crystal & space group & system & theory & remark & result \\
\hline
In$_{3}$Mg$_{5}$N$_{4}$ & P$\bar{3}$m1, trigonal & spin polarization neglected & DFT-r2SCAN & - & formation energy -0.52 eV per atom \\
AlTiMn$_{2}$ & Fm$\bar{3}$m, cubic & - & DFT-r2SCAN & - & density 5.72 g/cm³; energy above competing phases -10 meV/atom; cohesive energy 3.98 eV/atom; states at Fermi level 0.47 per eV per atom \\
SnOS & P2/m & - & r2SCAN+rVV10 & - & formation energy -1.17 eV per atom \\
Al$_{2}$CuAgS$_{4}$ & Pc, monoclinic & - & DFT-r2SCAN & - & volume 19.8 Å³ per atom \\
Zn$_{3}$CrP$_{4}$ & C2/m, monoclinic & - & r2SCAN+rVV10 & - & magnetic moment 0.00 μB per atom \\
W$_{2}$V$_{2}$SrRa$_{3}$O$_{12}$ & R$\bar{3}$, rhombohedral & - & r2SCANh & - & largest atomic moment 1.96 μB; magnetisation 0.00 T; lead of parallel spins over the best other order -98 meV per magnetic atom \\
Cr$_{4}$YPrSi$_{4}$ & P4/mmm, tetragonal & double counting: fixed, bands: r2scan, kelvin: 600 & r2SCAN+DMFT at 600 K with a fixed double counting, paramagnetic & 4f levels left out; 4f moments left out & paramagnet's gap by DMFT 0.0 eV; lasting local moment by DMFT 1.95 μB; instantaneous local moment by DMFT 2.74 μB \\
(013)-oriented Ba$_{2}$Sb$_{2}$Te$_{5}$ surface & P2$_{1}$2$_{1}$2$_{1}$, orthorhombic & - & DFT-r2SCAN & - & surface energy 0.27 J/m² \\
TiCF$_{7}$ & P$\bar{1}$, triclinic & - & r2SCAN+U+rVV10 & - & formation energy -2.75 eV per atom \\
MgCo2Ga & Fm-3m & - & DFT-r2SCAN & - & shear modulus 78 GPa; Young's modulus 185 GPa \\
Co3C & Pnma & - & DFT-r2SCAN & - & volume 9.0 Å³ per atom \\
FeLa$_{2}$Te$_{4}$ & P2$_{1}$, monoclinic & - & r2SCAN+rVV10 & - & formation energy -1.26 eV per atom \\
CuPtSe2 & P21/m & - & r2SCAN+rVV10 & - & formation energy -0.30 eV per atom \\
Rh$_{6}$TaSb & Fm$\bar{3}$m, cubic & - & DFT-r2SCAN & - & formation energy -0.42 eV per atom \\
FePdF6 & C2/c & - & r2SCAN+U & the magnetic order is undecided & magnetic moment 0.00 μB per atom \\
FeCsO$_{2}$ & Pnma, orthorhombic & - & DFT-HSE06 & - & volume 18.8 Å³ per atom \\
Os$_{2}$Fe$_{2}$Li$_{2}$O$_{9}$ & P$\bar{3}$c1, trigonal & - & DFT-HSE06 & - & calculated band gap 2.35 eV \\
AsF & P2$_{1}$, monoclinic & - & r2SCAN+rVV10 & - & formation energy -1.52 eV per atom \\
SnHfCoO$_{6}$ & P$\bar{1}$, triclinic & - & r2SCAN+U+rVV10 & - & volume 11.4 Å³ per atom \\
Zn$_{2}$V & I4/mmm, tetragonal & - & DFT-r2SCAN & - & magnetic moment 0.00 μB per atom \\
ScMoSbO6 & P-6m2 & - & r2SCAN+rVV10 & - & volume 16.2 Å³ per atom \\
Sc5Pt2Bi & I4/mcm & - & DFT-r2SCAN & - & formation energy -0.96 eV per atom \\
Fe4CoB3 & Cmcm & (111) surface & DFT-r2SCAN & - & surface energy 2.33 J/m² \\
Sn$_{3}$Hf & P2/m, monoclinic & - & DFT-r2SCAN & - & density 8.38 g/cm³; energy above competing phases 52 meV/atom; cohesive energy 4.18 eV/atom; states at Fermi level 0.35 per eV per atom \\